According to r2SCAN molecular dynamics, the recoil ejection of AlCl from the surface of initially bare Al(111), then modified (added Cl: 7.3 per nm²) (kick along the outward normal to the group fragment of 1 Al and 1 Cl as a whole with ligands that it shared with its neighbours, which has 8 Al-Al and 1 Cl-Al bonds to the surface and whose Al lies 5.72 Å below the highest atom, 0.83 nm² cell at 0 K) (remark: not checked against measurements) has an outward kinetic energy left to the fragment of 1 Al and 1 Cl once it has escaped (estimated after a recoil of 3.503 eV) of 0.23 eV, an outward kinetic energy left to the fragment of 1 Al and 1 Cl once it has escaped (estimated after a recoil of 3.658 eV) of 0.48 eV and an outward kinetic energy left to the fragment of 1 Al and 1 Cl once it has escaped (estimated after a recoil of 3.989 eV) of 0.90 eV.